Benchmark for L12 Mg3In (Pm-3m)

### Band gap
| source | value | notes |
|---|---|---|
| WC | 0.00 eV | calculated |
| HISS | 0.00 eV | calculated |
| r²SCAN-L | 0.00 eV | calculated |
| DFT-PBE | 0.00 eV | calculated |
| SG4 | 0.00 eV | calculated |
| SCAN | 0.00 eV | calculated |
| DFT-HSE06 | 0.00 eV | calculated |
| DFT (LDA) | 0.00 eV | calculated |
| DFT-PBEsol | 0.00 eV | calculated |
| AM05 | 0.00 eV | calculated |
| MS2 | 0.00 eV | calculated |
| DFT-r2SCAN | 0.00 eV | calculated |
| revPBE | 0.00 eV | calculated |
| vdW-DF | 0.00 eV | calculated |
| experiment | 0 eV | AuCu3 type, a metal, no gap |

### Superconducting temperature
| source | value | notes |
|---|---|---|
| r²SCAN, by McMillan's formula | 0.16 K | calculated |
| DFT-r2SCAN | 0.13 K | calculated |
| anisotropic Eliashberg theory in PBEsol | 0.1 K | calculated |
| isotropic Eliashberg theory in PBEsol | 0.1 K | calculated |
| r²SCAN, by Allen and Dynes formula | 0.16 K | calculated |
| experiment | 2.2 K | AuCu3 type |